Simulation summary

1. W2SnS3Se3 (Cm), -1.6% biaxial strain in the (001) plane: rVV10 elastic strain energy 4.213 meV atom⁻¹, half-trace of the in-plane stress tensor (compression negative) -2.044 GPa
2. rhombohedral molybdenum disulphide, uniaxial [1-100] strain of -1%: GFN1-xTB (tight binding) (remark: doubtful: it relaxed to a cell whose proportions differ from the given one's by over 8%) elastic strain energy 0.786 meV atom⁻¹, uniaxial stress (tension positive) -1.406 GPa
3. B3N2P (Imm2), -0.5% biaxial strain in the (100) plane: PET-MAD-S 1.6 (machine-learned potential) elastic strain energy 0.765 meV atom⁻¹, half-trace of the in-plane stress tensor (compression negative) -3.349 GPa
4. alpha-PbO2-type tin dioxide (Pbcn, No. 60), biaxially strained by +1.6% in the (001) plane: r²SCAN elastic strain energy 6.051 meV atom⁻¹, half-trace of the in-plane stress tensor (compression negative) 4.987 GPa
5. rhombohedral Ag<sub>3</sub>AuTeSe (R3, No. 146), biaxially strained by +0.8% in the (0001) plane: revTPSS elastic strain energy 0.767 meV atom⁻¹, half-trace of the in-plane stress tensor (compression negative) 0.703 GPa
6. orthorhombic BeHg<sub>3</sub>S<sub>2</sub>Se<sub>2</sub> (Fmm2, No. 42), (001) plane strained biaxially by +2%, remaining dimensions unchanged: r²SCAN elastic strain energy 7.360 meV atom⁻¹, half-trace of the in-plane stress tensor (compression negative) 2.334 GPa
7. monoclinic AcLaTl<sub>2</sub>Se<sub>2</sub>S<sub>2</sub> (P2/m, No. 10), shear strain of +0.75% between the [010] and [100] directions: r²SCAN elastic strain energy 0.138 meV atom⁻¹, shear stress 0.183 GPa
8. rhombohedral Ga<sub>5</sub>Al<sub>2</sub>SbAs<sub>6</sub> (R3m, No. 160), +3% [11-20] uniaxial strain, lateral dimensions fixed: HSE06 elastic strain energy 8.969 meV atom⁻¹, uniaxial stress (tension positive) 3.894 GPa
9. trigonal Al<sub>2</sub>AsSb (P3m1, No. 156), (10-10) plane strained biaxially by -3.6%, remaining dimensions unchanged: PBEsol elastic strain energy 33.66 meV atom⁻¹, half-trace of the in-plane stress tensor (compression negative) -6.104 GPa
10. C40 chromium disilicide (P6<sub>2</sub>22, No. 180), biaxially strained by -1% in the (0001) plane: PBEsol elastic strain energy 3.360 meV atom⁻¹, half-trace of the in-plane stress tensor (compression negative) -4.758 GPa
11. β-Ga2Se3 (Cc), +4.5% biaxial strain in the (010) plane: PBEsol+D3 elastic strain energy 25.55 meV atom⁻¹, half-trace of the in-plane stress tensor (compression negative) 3.487 GPa
12. zincblende magnesium telluride, uniaxial [110] strain of -2%: AM05 elastic strain energy 1.851 meV atom⁻¹, uniaxial stress (tension positive) -0.747 GPa
13. Cs2SrF4 (I4/mmm), +0.5% biaxial strain in the (001) plane: PET-OMAD-S+D3(BJ) (machine-learned potential) elastic strain energy 0.286 meV atom⁻¹, half-trace of the in-plane stress tensor (compression negative) 0.399 GPa
14. rhombohedral Zr<sub>2</sub>VAl<sub>3</sub> (R-3m, No. 166), uniaxial [0001] strain of -1.2%: HSE12s (remark: doubtful) elastic strain energy 1.778 meV atom⁻¹, uniaxial stress (tension positive) -2.775 GPa
15. orthorhombic In<sub>2</sub>Al<sub>2</sub>NP<sub>3</sub> (Amm2, No. 38), biaxially strained by -4.5% in the (001) plane: HISS elastic strain energy 37.36 meV atom⁻¹, half-trace of the in-plane stress tensor (compression negative) -6.958 GPa
16. tetragonal CsK<sub>4</sub>CuO<sub>2</sub>Se (P4/mmm, No. 123), +1.5% [001] uniaxial strain, lateral dimensions fixed: PBEsol elastic strain energy 1.164 meV atom⁻¹, uniaxial stress (tension positive) 0.845 GPa
17. 1T-PtS2 (P-3m1), +1.5% biaxial strain in the (10-10) plane: SCAN+rVV10 elastic strain energy 3.941 meV atom⁻¹, half-trace of the in-plane stress tensor (compression negative) 2.016 GPa
18. monoclinic Ag<sub>2</sub>Al<sub>2</sub>SSe<sub>3</sub> (C2, No. 5), +3.6% [100] uniaxial strain, lateral dimensions fixed: r2SCAN+rVV10 elastic strain energy 8.023 meV atom⁻¹, uniaxial stress (tension positive) 3.043 GPa
19. Al2Se3 (Cc), +2% biaxial strain in the (001) plane: PBEsol elastic strain energy 3.566 meV atom⁻¹, half-trace of the in-plane stress tensor (compression negative) 1.069 GPa
20. tetragonal CdZnGe<sub>2</sub>Bi<sub>4</sub> (I-4, No. 82), biaxially strained by -4.5% in the (001) plane: MACE-MPA-0 (machine-learned potential) elastic strain energy 11.32 meV atom⁻¹, half-trace of the in-plane stress tensor (compression negative) -1.171 GPa
21. RbSnInBr4Cl2 (C2), -1.6% biaxial strain in the (001) plane: LDA elastic strain energy 1.228 meV atom⁻¹, half-trace of the in-plane stress tensor (compression negative) -0.338 GPa
22. MgCd2HgSe4 (I-42m), +1.2% biaxial strain in the (001) plane: PET-MAD-S 1.6 (machine-learned potential) elastic strain energy 1.080 meV atom⁻¹, half-trace of the in-plane stress tensor (compression negative) 0.501 GPa
23. tetragonal LiHg<sub>2</sub>BSe<sub>4</sub> (I-4, No. 82), (001) plane strained biaxially by +3%, remaining dimensions unchanged: PBEsol elastic strain energy 13.36 meV atom⁻¹, half-trace of the in-plane stress tensor (compression negative) 2.948 GPa
24. rhombohedral barium hexafluoronickelate(IV) (BaNiF<sub>6</sub>) (R-3m, No. 166), uniaxial [1-100] strain of -1%: SevenNet-0+D3(BJ) (machine-learned potential) elastic strain energy 0.226 meV atom⁻¹, uniaxial stress (tension positive) -0.542 GPa